orthorhombic perovskite InYO3 by PBEsol => lowest optical phonon at the zone centre (negative if imaginary) 28.81 cm⁻¹, mean electronic relative permittivity 4.664, long-wavelength refractive index (mean over directions) 2.160